Relaxed structures from a DFT study of Mn substituting for Al at the Σ5 (210)[001] symmetric tilt grain boundary in CsCl-type RuAl

They can include metastable forms and reference structures, such as a clean host or a free molecule. Learned potentials proposed many of the starting structures, and made any amorphous part.

A periodic cell (Al101MnRu102, net moment 2.8 μB), relaxed in r2SCAN with the first 36 atoms held:
204
Lattice="8.9491 0 0 0 13.3405 0 0 0 23.1187" pbc="T T T"
Al 1.492 8.792 0.239
Al 4.475 8.792 0.239
Al 7.458 8.792 0.239
Ru 0 10.866 0.193
Ru 2.983 10.866 0.193
Ru 5.966 10.866 0.193
Al 1.492 2.019 0.323
Al 4.475 2.019 0.323
Al 7.458 2.019 0.323
Ru 0 4.009 0.529
Ru 2.983 4.009 0.529
Ru 5.966 4.009 0.529
Al 1.492 5.805 1.626
Al 4.475 5.805 1.626
Al 7.458 5.805 1.626
Al 1.492 12.457 1.63
Al 4.475 12.457 1.63
Al 7.458 12.457 1.63
Ru 0 7.885 1.984
Ru 2.983 7.885 1.984
Ru 5.966 7.885 1.984
Al 1.492 3.628 21.249
Al 4.475 3.628 21.249
Al 7.458 3.628 21.249
Ru 0 8.159 21.508
Ru 2.983 8.159 21.508
Ru 5.966 8.159 21.508
Ru 0 1.497 21.608
Ru 2.983 1.497 21.608
Ru 5.966 1.497 21.608
Al 1.492 12.789 22.153
Al 4.475 12.789 22.153
Al 7.458 12.789 22.153
Ru 1.492 6.187 22.344
Ru 4.475 6.187 22.344
Ru 7.458 6.187 22.344
Ru 0 1.169 2.054
Ru 2.983 1.169 2.054
Ru 5.966 1.167 2.051
Al 1.492 3.217 2.719
Al 4.474 3.218 2.716
Al 7.458 3.218 2.716
Al 1.492 9.861 2.736
Al 4.475 9.862 2.737
Al 7.458 9.862 2.738
Ru 0.001 5.168 3.465
Ru 2.983 5.168 3.465
Ru 5.966 5.168 3.46
Ru 0.001 11.799 3.464
Ru 2.983 11.799 3.464
Ru 5.966 11.799 3.462
Al 1.492 0.496 4.096
Al 4.473 0.494 4.096
Al 7.459 0.494 4.096
Al 1.492 7.201 4.06
Al 4.476 7.202 4.059
Al 7.457 7.202 4.059
Ru 2.985 2.494 4.715
Ru 5.966 2.488 4.707
Ru 8.948 2.494 4.715
Ru 0.001 9.17 4.722
Ru 2.983 9.17 4.722
Ru 5.966 9.171 4.723
Al 4.485 4.464 5.44
Al 7.447 4.463 5.44
Al 1.492 4.46 5.45
Al 1.492 11.112 5.521
Al 4.475 11.111 5.519
Al 7.458 11.111 5.519
Ru 2.984 6.499 6.054
Ru 5.966 6.51 6.053
Ru 8.948 6.498 6.054
Ru 0 13.136 6.084
Ru 2.984 13.136 6.084
Ru 5.966 13.133 6.079
Al 1.492 1.818 6.7
Al 4.48 1.82 6.701
Al 7.452 1.82 6.701
Al 1.491 8.492 6.701
Al 4.47 8.493 6.697
Al 7.463 8.493 6.697
Ru 5.966 3.798 7.44
Ru 0.008 3.789 7.455
Ru 2.975 3.789 7.455
Ru 5.966 10.392 7.549
Ru 0 10.398 7.551
Ru 2.983 10.397 7.55
Al 1.491 5.826 7.97
Al 4.476 5.825 7.963
Al 7.456 5.824 7.963
Al 1.492 12.473 8.038
Al 4.486 12.467 8.038
Al 7.447 12.467 8.037
Ru 0.001 1.163 8.718
Ru 2.983 1.164 8.718
Ru 5.967 1.169 8.731
Ru 2.984 7.793 8.808
Ru 5.966 7.794 8.801
Ru 8.948 7.793 8.809
Mn 1.491 3.095 9.447
Al 4.464 3.086 9.472
Al 7.469 3.086 9.472
Al 1.492 9.722 9.683
Al 4.475 9.722 9.685
Al 7.458 9.722 9.685
Ru 2.991 5.199 9.937
Ru 5.967 5.184 9.945
Ru 8.943 5.199 9.938
Ru 0 11.852 10.05
Ru 5.967 11.845 10.057
Ru 2.983 11.852 10.05
Al 1.492 0.573 10.597
Al 4.475 0.555 10.598
Al 7.459 0.555 10.598
Ru 1.492 7.162 10.788
Ru 4.492 7.163 10.787
Ru 7.438 7.163 10.787
Ru -0.001 2.477 11.779
Ru 2.984 2.477 11.778
Ru 5.966 2.48 11.768
Al 1.492 4.546 11.778
Al 4.473 4.556 11.796
Al 7.46 4.556 11.796
Al 1.491 11.325 11.885
Al 4.471 11.326 11.887
Al 7.461 11.326 11.887
Ru -0.001 9.331 12.087
Ru 2.983 9.332 12.087
Ru 5.966 9.338 12.097
Al 1.492 0.875 13.196
Al 4.477 0.874 13.196
Al 7.454 0.873 13.196
Al 1.492 7.537 13.188
Al 4.475 7.536 13.189
Al 7.458 7.536 13.189
Ru 0.004 5.457 13.539
Ru 2.98 5.458 13.539
Ru 5.966 5.459 13.541
Ru 0.001 12.168 13.619
Ru 2.982 12.168 13.619
Ru 5.966 12.168 13.616
Al 1.492 3.47 14.278
Al 4.473 3.475 14.283
Al 7.46 3.475 14.283
Al 1.492 10.119 14.276
Al 4.475 10.12 14.278
Al 7.457 10.12 14.278
Ru 2.984 1.54 15.026
Ru 5.966 1.541 15.027
Ru 8.947 1.54 15.026
Ru 0 8.173 15.027
Ru 2.984 8.174 15.027
Ru 5.966 8.173 15.028
Al 1.492 6.137 15.615
Al 4.474 6.136 15.615
Al 7.459 6.136 15.615
Al 1.492 12.847 15.661
Al 4.476 12.845 15.66
Al 7.457 12.845 15.66
Ru 0.002 4.167 16.275
Ru 2.982 4.167 16.275
Ru 5.967 4.168 16.275
Ru 0 10.849 16.269
Ru 2.983 10.849 16.269
Ru 5.966 10.848 16.27
Al 1.492 8.879 17.011
Al 4.475 8.879 17.012
Al 7.458 8.879 17.012
Al 1.492 2.228 17.082
Al 4.475 2.229 17.083
Al 7.458 2.229 17.083
Ru -0.001 0.205 17.641
Ru 2.984 0.205 17.641
Ru 5.966 0.205 17.641
Ru 0 6.832 17.611
Ru 2.984 6.832 17.61
Ru 5.967 6.831 17.611
Al 1.492 4.842 18.258
Al 4.475 4.842 18.257
Al 7.459 4.842 18.257
Al 1.492 11.52 18.261
Al 4.475 11.52 18.262
Al 7.458 11.52 18.261
Ru 0.001 9.542 19
Ru 2.983 9.542 19
Ru 5.967 9.542 19
Ru 0.001 2.941 19.111
Ru 2.983 2.941 19.112
Ru 5.967 2.942 19.112
Al 1.492 7.516 19.526
Al 4.475 7.516 19.526
Al 7.458 7.517 19.526
Al 1.492 0.858 19.598
Al 4.475 0.859 19.599
Al 7.458 0.859 19.599
Ru 0.001 12.172 20.286
Ru 2.983 12.172 20.286
Ru 5.966 12.172 20.286
Ru 0 5.552 20.363
Ru 2.984 5.552 20.363
Ru 5.966 5.552 20.363
Al 1.492 10.256 21.022
Al 4.475 10.256 21.022
Al 7.458 10.256 21.022

A periodic cell (Al101MnRu102, net moment 2.8 μB), relaxed in r2SCAN with the first 36 atoms held:
204
Lattice="8.9491 0 0 0 13.3405 0 0 0 23.1187" pbc="T T T"
Al 1.492 8.792 0.239
Al 4.475 8.792 0.239
Al 7.458 8.792 0.239
Ru 0 10.866 0.193
Ru 2.983 10.866 0.193
Ru 5.966 10.866 0.193
Al 1.492 2.019 0.323
Al 4.475 2.019 0.323
Al 7.458 2.019 0.323
Ru 0 4.009 0.529
Ru 2.983 4.009 0.529
Ru 5.966 4.009 0.529
Al 1.492 5.805 1.626
Al 4.475 5.805 1.626
Al 7.458 5.805 1.626
Al 1.492 12.457 1.63
Al 4.475 12.457 1.63
Al 7.458 12.457 1.63
Ru 0 7.885 1.984
Ru 2.983 7.885 1.984
Ru 5.966 7.885 1.984
Al 1.492 3.628 21.249
Al 4.475 3.628 21.249
Al 7.458 3.628 21.249
Ru 0 8.159 21.508
Ru 2.983 8.159 21.508
Ru 5.966 8.159 21.508
Ru 0 1.497 21.608
Ru 2.983 1.497 21.608
Ru 5.966 1.497 21.608
Al 1.492 12.789 22.153
Al 4.475 12.789 22.153
Al 7.458 12.789 22.153
Ru 1.492 6.187 22.344
Ru 4.475 6.187 22.344
Ru 7.458 6.187 22.344
Ru 0 1.168 2.053
Ru 2.983 1.168 2.053
Ru 5.966 1.168 2.052
Al 1.492 3.22 2.714
Al 4.475 3.219 2.715
Al 7.458 3.219 2.714
Al 1.492 9.86 2.739
Al 4.475 9.861 2.739
Al 7.458 9.861 2.739
Ru 0 5.168 3.466
Ru 2.983 5.168 3.466
Ru 5.966 5.168 3.467
Ru 0.001 11.798 3.464
Ru 2.983 11.798 3.464
Ru 5.966 11.798 3.464
Al 1.492 0.494 4.096
Al 4.475 0.494 4.095
Al 7.458 0.494 4.095
Al 1.492 7.203 4.06
Al 4.475 7.204 4.059
Al 7.458 7.204 4.059
Ru 0.001 2.491 4.708
Ru 2.983 2.491 4.708
Ru 5.966 2.492 4.707
Ru 0 9.171 4.726
Ru 2.984 9.171 4.726
Ru 5.967 9.171 4.726
Al 1.492 4.463 5.451
Al 4.475 4.462 5.451
Al 7.458 4.462 5.451
Al 1.492 11.112 5.523
Al 4.476 11.112 5.523
Al 7.458 11.112 5.523
Ru 2.984 6.509 6.054
Ru 5.966 6.509 6.053
Ru 8.948 6.509 6.054
Ru 0 13.135 6.079
Ru 2.984 13.135 6.079
Ru 5.967 13.136 6.079
Al 1.492 1.821 6.702
Al 4.475 1.821 6.701
Al 7.458 1.821 6.701
Al 1.492 8.497 6.706
Al 4.476 8.497 6.707
Al 7.456 8.497 6.707
Ru 0.001 3.799 7.44
Ru 2.982 3.799 7.441
Ru 5.966 3.798 7.44
Ru 0 10.401 7.554
Ru 2.983 10.401 7.554
Ru 5.966 10.403 7.554
Al 1.492 5.827 7.965
Al 4.477 5.825 7.969
Al 7.456 5.825 7.969
Al 1.492 12.485 8.038
Al 4.476 12.484 8.04
Al 7.457 12.484 8.04
Ru 0 1.169 8.727
Ru 2.985 1.169 8.727
Ru 5.967 1.17 8.726
Ru -0.001 7.789 8.81
Ru 2.984 7.789 8.81
Ru 5.966 7.789 8.816
Al 1.492 3.082 9.464
Al 4.476 3.086 9.462
Al 7.457 3.086 9.462
Al 1.492 9.716 9.685
Al 4.476 9.717 9.687
Al 7.456 9.717 9.687
Ru 0.005 5.18 9.946
Ru 2.98 5.18 9.946
Ru 5.967 5.182 9.951
Ru 0.002 11.845 10.05
Ru 2.982 11.845 10.049
Ru 5.966 11.846 10.053
Al 1.492 0.554 10.596
Al 4.477 0.553 10.594
Al 7.457 0.553 10.595
Ru 4.465 7.149 10.793
Ru 7.467 7.149 10.793
Ru 1.491 7.151 10.79
Ru 0.003 2.473 11.762
Ru 2.98 2.473 11.762
Ru 5.966 2.48 11.759
Al 1.492 4.55 11.81
Al 4.468 4.554 11.798
Al 7.466 4.554 11.798
Al 1.492 11.328 11.887
Al 4.47 11.329 11.885
Al 7.463 11.329 11.886
Ru 0.002 9.336 12.084
Ru 2.981 9.336 12.084
Ru 5.966 9.344 12.083
Al 1.491 0.882 13.198
Al 4.473 0.877 13.192
Al 7.459 0.877 13.192
Al 1.492 7.548 13.187
Al 4.486 7.553 13.186
Al 7.447 7.553 13.186
Ru 2.988 5.48 13.55
Ru 5.966 5.461 13.54
Ru 8.945 5.48 13.55
Ru -0.001 12.175 13.62
Ru 2.984 12.175 13.62
Ru 5.966 12.171 13.611
Mn 1.492 3.449 14.247
Al 4.47 3.471 14.272
Al 7.463 3.471 14.272
Al 1.492 10.125 14.278
Al 4.476 10.126 14.276
Al 7.457 10.126 14.276
Ru 2.987 1.534 15.04
Ru 5.966 1.536 15.023
Ru 8.945 1.533 15.04
Ru 2.986 8.179 15.024
Ru 5.966 8.179 15.031
Ru 8.947 8.179 15.024
Al 1.492 6.147 15.607
Al 4.48 6.142 15.617
Al 7.453 6.142 15.617
Al 1.492 12.837 15.663
Al 4.486 12.829 15.663
Al 7.446 12.829 15.663
Ru 0.012 4.164 16.243
Ru 2.972 4.164 16.244
Ru 5.967 4.169 16.273
Ru 0 10.845 16.271
Ru 2.983 10.845 16.272
Ru 5.966 10.84 16.274
Al 1.492 8.874 17.013
Al 4.471 8.874 17.016
Al 7.462 8.874 17.016
Al 1.492 2.23 17.082
Al 4.479 2.233 17.084
Al 7.453 2.233 17.084
Ru 0 0.206 17.637
Ru 2.983 0.206 17.638
Ru 5.966 0.206 17.642
Ru -0.001 6.819 17.608
Ru 2.985 6.819 17.608
Ru 5.967 6.831 17.613
Al 1.492 4.837 18.254
Al 4.483 4.841 18.264
Al 7.451 4.841 18.264
Al 1.492 11.519 18.262
Al 4.475 11.52 18.264
Al 7.458 11.52 18.263
Ru 0.001 9.54 19.001
Ru 2.983 9.54 19.001
Ru 5.966 9.542 19
Ru 2.985 2.942 19.104
Ru 5.967 2.938 19.113
Ru 8.948 2.942 19.104
Al 1.492 7.514 19.523
Al 4.474 7.516 19.525
Al 7.459 7.516 19.526
Al 1.492 0.86 19.6
Al 4.473 0.857 19.599
Al 7.459 0.857 19.599
Ru 0.001 12.172 20.286
Ru 2.983 12.172 20.286
Ru 5.967 12.172 20.287
Ru 0.001 5.551 20.361
Ru 2.983 5.551 20.361
Ru 5.966 5.552 20.364
Al 1.492 10.256 21.023
Al 4.475 10.256 21.022
Al 7.458 10.255 21.022

A periodic cell (Al101MnRu102, net moment 2.7 μB), relaxed in r2SCAN with the first 36 atoms held:
204
Lattice="8.9491 0 0 0 13.3405 0 0 0 23.1187" pbc="T T T"
Al 1.492 8.792 0.239
Al 4.475 8.792 0.239
Al 7.458 8.792 0.239
Ru 0 10.866 0.193
Ru 2.983 10.866 0.193
Ru 5.966 10.866 0.193
Al 1.492 2.019 0.323
Al 4.475 2.019 0.323
Al 7.458 2.019 0.323
Ru 0 4.009 0.529
Ru 2.983 4.009 0.529
Ru 5.966 4.009 0.529
Al 1.492 5.805 1.626
Al 4.475 5.805 1.626
Al 7.458 5.805 1.626
Al 1.492 12.457 1.63
Al 4.475 12.457 1.63
Al 7.458 12.457 1.63
Ru 0 7.885 1.984
Ru 2.983 7.885 1.984
Ru 5.966 7.885 1.984
Al 1.492 3.628 21.249
Al 4.475 3.628 21.249
Al 7.458 3.628 21.249
Ru 0 8.159 21.508
Ru 2.983 8.159 21.508
Ru 5.966 8.159 21.508
Ru 0 1.497 21.608
Ru 2.983 1.497 21.608
Ru 5.966 1.497 21.608
Al 1.492 12.789 22.153
Al 4.475 12.789 22.153
Al 7.458 12.789 22.153
Ru 1.492 6.187 22.344
Ru 4.475 6.187 22.344
Ru 7.458 6.187 22.344
Ru 0.001 1.167 2.049
Ru 2.983 1.167 2.05
Ru 5.966 1.167 2.048
Al 1.492 3.219 2.713
Al 4.474 3.219 2.713
Al 7.458 3.219 2.713
Al 1.492 9.859 2.74
Al 4.474 9.86 2.739
Al 7.459 9.86 2.739
Ru 0 5.167 3.465
Ru 2.983 5.167 3.465
Ru 5.966 5.167 3.465
Ru 0 11.796 3.461
Ru 2.984 11.796 3.461
Ru 5.966 11.796 3.461
Al 1.492 0.492 4.093
Al 4.473 0.496 4.085
Al 7.46 0.496 4.085
Al 1.492 7.202 4.058
Al 4.475 7.202 4.058
Al 7.458 7.202 4.058
Ru 0.001 2.49 4.705
Ru 2.983 2.49 4.705
Ru 5.967 2.491 4.704
Ru 0.001 9.168 4.727
Ru 2.984 9.168 4.727
Ru 5.966 9.169 4.725
Al 1.492 4.459 5.449
Al 4.474 4.459 5.449
Al 7.458 4.459 5.45
Al 1.492 11.109 5.518
Al 4.474 11.106 5.52
Al 7.459 11.106 5.519
Ru 2.984 6.505 6.052
Ru 5.966 6.505 6.05
Ru 8.948 6.506 6.051
Ru 2.991 13.135 6.068
Ru 5.967 13.136 6.059
Ru 8.942 13.135 6.068
Al 1.492 1.814 6.7
Al 4.476 1.819 6.697
Al 7.457 1.819 6.697
Al 1.492 8.49 6.705
Al 4.477 8.493 6.707
Al 7.455 8.493 6.707
Ru 0.002 3.791 7.439
Ru 2.981 3.791 7.439
Ru 5.966 3.796 7.437
Ru 0.003 10.398 7.56
Ru 2.98 10.397 7.561
Ru 5.966 10.398 7.552
Al 1.492 5.823 7.963
Al 4.476 5.82 7.964
Al 7.457 5.82 7.963
Al 1.492 12.5 7.994
Al 4.508 12.486 8.019
Al 7.425 12.486 8.02
Ru 2.987 1.154 8.729
Ru 5.966 1.173 8.724
Ru 8.947 1.154 8.729
Ru 2.986 7.787 8.809
Ru 5.966 7.78 8.815
Ru 8.946 7.787 8.808
Al 1.492 3.075 9.461
Al 4.473 3.082 9.46
Al 7.46 3.082 9.46
Al 1.492 9.687 9.719
Al 4.495 9.708 9.698
Al 7.438 9.709 9.698
Ru 0.002 5.176 9.941
Ru 2.983 5.177 9.941
Ru 5.967 5.177 9.946
Ru 0.015 11.829 9.978
Ru 2.969 11.829 9.978
Ru 5.966 11.847 10.086
Al 4.48 0.549 10.591
Al 7.454 0.549 10.591
Al 1.492 0.554 10.599
Ru 1.49 7.146 10.79
Ru 4.466 7.141 10.796
Ru 7.467 7.141 10.795
Ru 2.986 2.477 11.759
Ru 5.966 2.476 11.76
Ru 8.946 2.477 11.758
Al 4.476 4.548 11.795
Al 7.458 4.548 11.795
Al 1.492 4.55 11.795
Mn 1.492 11.435 11.883
Al 4.403 11.352 11.888
Al 7.529 11.352 11.888
Ru 0.026 9.34 12.079
Ru 2.957 9.34 12.078
Ru 5.966 9.379 12.08
Al 1.492 0.864 13.183
Al 4.467 0.869 13.19
Al 7.465 0.869 13.19
Al 1.492 7.525 13.189
Al 4.486 7.548 13.182
Al 7.447 7.548 13.182
Ru 2.986 5.459 13.539
Ru 5.966 5.458 13.54
Ru 8.947 5.459 13.539
Ru 5.966 12.174 13.588
Ru 0.012 12.159 13.704
Ru 2.972 12.159 13.704
Al 1.492 3.474 14.284
Al 4.473 3.475 14.287
Al 7.46 3.475 14.287
Al 1.492 10.093 14.255
Al 4.497 10.116 14.273
Al 7.436 10.116 14.273
Ru 0 1.535 15.021
Ru 2.982 1.535 15.021
Ru 5.966 1.546 15.016
Ru 2.987 8.174 15.024
Ru 5.966 8.167 15.03
Ru 8.946 8.173 15.024
Al 1.492 6.136 15.615
Al 4.474 6.133 15.615
Al 7.459 6.133 15.615
Al 1.492 12.868 15.705
Al 4.502 12.859 15.683
Al 7.431 12.859 15.683
Ru 0.002 4.165 16.276
Ru 2.982 4.165 16.276
Ru 5.967 4.168 16.278
Ru 0.001 10.848 16.264
Ru 2.982 10.848 16.264
Ru 5.966 10.849 16.272
Al 1.492 8.875 17.01
Al 4.475 8.881 17.011
Al 7.458 8.881 17.011
Al 1.492 2.225 17.082
Al 4.477 2.229 17.081
Al 7.456 2.229 17.081
Ru 0 6.833 17.609
Ru 2.984 6.832 17.609
Ru 5.967 6.832 17.611
Ru 2.989 0.208 17.652
Ru 5.966 0.209 17.657
Ru 8.943 0.208 17.652
Al 1.492 4.844 18.258
Al 4.475 4.844 18.258
Al 7.459 4.843 18.257
Al 1.492 11.52 18.262
Al 4.473 11.518 18.263
Al 7.459 11.518 18.263
Ru 0.001 9.543 18.998
Ru 2.983 9.543 18.998
Ru 5.966 9.542 19
Ru 0.001 2.943 19.111
Ru 2.984 2.943 19.111
Ru 5.966 2.944 19.113
Al 1.492 7.517 19.526
Al 4.475 7.517 19.526
Al 7.458 7.517 19.526
Al 1.492 0.86 19.601
Al 4.474 0.863 19.606
Al 7.459 0.863 19.607
Ru 0.001 12.171 20.287
Ru 2.983 12.171 20.287
Ru 5.967 12.172 20.288
Ru 0 5.552 20.362
Ru 2.983 5.552 20.362
Ru 5.966 5.552 20.363
Al 1.492 10.255 21.022
Al 4.475 10.256 21.022
Al 7.458 10.256 21.022

A periodic cell (Al101MnRu102, net moment 3.3 μB), relaxed in r2SCAN with the first 36 atoms held:
204
Lattice="8.9491 0 0 0 13.3405 0 0 0 23.1187" pbc="T T T"
Al 1.492 8.792 0.239
Al 4.475 8.792 0.239
Al 7.458 8.792 0.239
Ru 0 10.866 0.193
Ru 2.983 10.866 0.193
Ru 5.966 10.866 0.193
Al 1.492 2.019 0.323
Al 4.475 2.019 0.323
Al 7.458 2.019 0.323
Ru 0 4.009 0.529
Ru 2.983 4.009 0.529
Ru 5.966 4.009 0.529
Al 1.492 5.805 1.626
Al 4.475 5.805 1.626
Al 7.458 5.805 1.626
Al 1.492 12.457 1.63
Al 4.475 12.457 1.63
Al 7.458 12.457 1.63
Ru 0 7.885 1.984
Ru 2.983 7.885 1.984
Ru 5.966 7.885 1.984
Al 1.492 3.628 21.249
Al 4.475 3.628 21.249
Al 7.458 3.628 21.249
Ru 0 8.159 21.508
Ru 2.983 8.159 21.508
Ru 5.966 8.159 21.508
Ru 0 1.497 21.608
Ru 2.983 1.497 21.608
Ru 5.966 1.497 21.608
Al 1.492 12.789 22.153
Al 4.475 12.789 22.153
Al 7.458 12.789 22.153
Ru 1.492 6.187 22.344
Ru 4.475 6.187 22.344
Ru 7.458 6.187 22.344
Ru 0 1.166 2.051
Ru 2.983 1.167 2.052
Ru 5.966 1.166 2.051
Al 1.492 3.216 2.716
Al 4.474 3.217 2.714
Al 7.458 3.217 2.715
Al 1.492 9.86 2.74
Al 4.475 9.86 2.739
Al 7.458 9.86 2.739
Ru 0.001 5.163 3.467
Ru 2.983 5.163 3.467
Ru 5.966 5.163 3.467
Ru 0 11.796 3.463
Ru 2.984 11.796 3.463
Ru 5.966 11.796 3.462
Al 1.492 0.49 4.095
Al 4.474 0.491 4.093
Al 7.459 0.491 4.093
Al 1.492 7.198 4.058
Al 4.475 7.198 4.058
Al 7.458 7.198 4.058
Ru 2.985 2.486 4.709
Ru 5.966 2.487 4.707
Ru 8.948 2.486 4.709
Ru 0 9.165 4.723
Ru 2.984 9.165 4.723
Ru 5.966 9.165 4.723
Al 1.492 4.45 5.457
Al 4.473 4.451 5.456
Al 7.46 4.451 5.456
Al 1.492 11.106 5.515
Al 4.475 11.105 5.52
Al 7.458 11.105 5.519
Ru 5.966 6.498 6.05
Ru 0 6.496 6.051
Ru 2.983 6.496 6.051
Ru 0 13.131 6.081
Ru 2.984 13.131 6.081
Ru 5.967 13.13 6.074
Al 1.492 1.81 6.694
Al 4.481 1.812 6.703
Al 7.452 1.812 6.703
Al 1.492 8.483 6.699
Al 4.476 8.488 6.7
Al 7.456 8.488 6.7
Ru 5.966 3.787 7.446
Ru 0.004 3.773 7.455
Ru 2.979 3.773 7.455
Ru 0.003 10.389 7.551
Ru 2.981 10.389 7.551
Ru 5.966 10.394 7.55
Al 1.491 5.813 7.965
Al 4.472 5.811 7.96
Al 7.461 5.811 7.96
Al 1.492 12.47 8.031
Al 4.485 12.481 8.028
Al 7.448 12.481 8.028
Ru 0.024 1.15 8.74
Ru 2.96 1.15 8.74
Ru 5.967 1.165 8.743
Ru 2.985 7.779 8.802
Ru 5.966 7.774 8.8
Ru 8.947 7.78 8.803
Al 1.492 3.066 9.523
Al 4.47 3.076 9.475
Al 7.464 3.076 9.475
Al 1.492 9.7 9.678
Al 4.49 9.698 9.684
Al 7.443 9.698 9.684
Ru 2.987 5.18 9.943
Ru 5.967 5.18 9.938
Ru 8.947 5.181 9.944
Ru 2.995 11.822 10.016
Ru 5.967 11.847 10.047
Ru 8.938 11.822 10.017
Al 4.455 0.556 10.611
Al 7.479 0.556 10.611
Mn 1.492 0.489 10.696
Ru 1.492 7.155 10.786
Ru 4.474 7.151 10.788
Ru 7.457 7.151 10.788
Ru 2.985 2.539 11.823
Ru 5.966 2.479 11.76
Ru 8.947 2.538 11.823
Al 1.492 4.595 11.803
Al 4.489 4.575 11.799
Al 7.444 4.575 11.799
Al 1.492 11.325 11.862
Al 4.47 11.33 11.877
Al 7.462 11.33 11.877
Ru 0 9.337 12.081
Ru 2.983 9.337 12.082
Ru 5.966 9.344 12.091
Al 1.492 0.907 13.198
Al 4.471 0.894 13.198
Al 7.46 0.894 13.198
Al 1.492 7.546 13.187
Al 4.478 7.549 13.188
Al 7.455 7.549 13.188
Ru 2.99 5.472 13.547
Ru 8.943 5.472 13.547
Ru 5.966 5.473 13.555
Ru 0.007 12.188 13.599
Ru 2.976 12.188 13.599
Ru 5.966 12.184 13.605
Al 1.492 3.483 14.269
Al 4.469 3.482 14.279
Al 7.464 3.482 14.279
Al 1.492 10.134 14.269
Al 4.472 10.137 14.272
Al 7.461 10.137 14.272
Ru -0.001 1.549 15.034
Ru 2.983 1.549 15.034
Ru 5.966 1.549 15.03
Ru 0 8.185 15.024
Ru 2.983 8.185 15.024
Ru 5.966 8.187 15.028
Al 1.492 6.147 15.614
Al 4.474 6.148 15.62
Al 7.459 6.148 15.62
Al 1.491 12.853 15.654
Al 4.473 12.85 15.652
Al 7.459 12.85 15.652
Ru 0.003 4.175 16.275
Ru 2.981 4.175 16.275
Ru 5.967 4.174 16.274
Ru 0.001 10.858 16.264
Ru 2.983 10.858 16.264
Ru 5.966 10.857 16.265
Al 1.492 8.887 17.009
Al 4.474 8.887 17.011
Al 7.459 8.887 17.011
Al 1.492 2.235 17.087
Al 4.475 2.237 17.085
Al 7.458 2.237 17.085
Ru 0 0.21 17.639
Ru 2.983 0.21 17.639
Ru 5.966 0.21 17.637
Ru 0.001 6.838 17.611
Ru 2.983 6.838 17.611
Ru 5.967 6.838 17.611
Al 1.492 4.847 18.258
Al 4.475 4.847 18.256
Al 7.458 4.847 18.256
Al 1.492 11.525 18.259
Al 4.475 11.525 18.259
Al 7.457 11.525 18.259
Ru 0.001 9.547 18.998
Ru 2.983 9.547 18.999
Ru 5.966 9.547 18.998
Ru 0 2.946 19.114
Ru 2.984 2.946 19.114
Ru 5.967 2.945 19.113
Al 1.492 7.521 19.526
Al 4.475 7.521 19.526
Al 7.458 7.521 19.526
Al 1.492 0.861 19.598
Al 4.475 0.861 19.598
Al 7.458 0.861 19.598
Ru 0 12.174 20.285
Ru 2.984 12.174 20.285
Ru 5.966 12.174 20.285
Ru 0 5.554 20.362
Ru 2.983 5.554 20.362
Ru 5.966 5.554 20.362
Al 1.492 10.257 21.021
Al 4.475 10.257 21.021
Al 7.458 10.257 21.021
